DFT results

Compound & Symmetry & Method & ω$_p$ [eV] & Fermi velocity v$_F$ (rms) [×10⁵ m/s] & ρ$_{0λ}$ product [×10⁻¹⁶ Ω m²] & Minimum unscreened plasma frequency [eV] & Highest plasma frequency ω$_p$ in any direction [eV] & ρ$_{0λ}$ along the best axis [×10⁻¹⁶ Ω m²] \\
\hline
Rh2HfIn & P4/mmm & r2SCAN & 4.39 & 5.61 & 14.8 & 1.72 & 5.24 & 10.4 \\
CuIBr & P2$_1$/c & r2SCAN+U+rVV10 & 2.99 & 3.95 & 27.6 & 0.58 & 4.87 & 12.7 \\
Sn$_3$Rh$_9$Ca$_3$Si$_2$ & P$\bar{6}$2m & r2SCAN & 2.32 & 3.16 & 33.9 & 1.80 & 3.11 & 18.4 \\
Sn$_3$Au$_4$Sr$_2$Sb & P$\bar{4}$m2 & r2SCAN & 4.39 & 7.13 & 19.4 & 3.29 & 4.85 & 15.9 \\